According to rev-vdW-DF2, the band of the rock of CH3 bonded to N (the 2nd highest in wavenumber of 3 such; 2 modes per cell) at the reacting site after the step O-Mo(NMe2)3* → O-MoH(NMe2)2* + MeN=CH2 (earlier: Mo(NMe2)4 binds at O-H and loses NMe2 as HNMe2) on α-cristobalite SiO2(101) with 4.9 single silanols per nm² (1.6 nm² cell) (remark: not checked against measurements; the product may have lower forms) has an integrated IR absorption intensity per cell, polarised along the surface normal of 2.5 km/mol.